With TASK, we obtain for MgBe2Te3 (Cc) a calculated E_g^dir of 3.661 eV.